First-principles data

* orthorhombic EuGd2Te4 [Pnma, no. 62], temperature: 300: Boltzmann equation in PET-OMat, on a structure that the potential relaxed and DFT didn't (remark: without scattering by spins) lattice thermal conductivity along b at 300 K by the Boltzmann equation in a learned potential 0.91 W/(m K), lattice thermal conductivity along c at 300 K by the Boltzmann equation in a learned potential 0.54 W/(m K)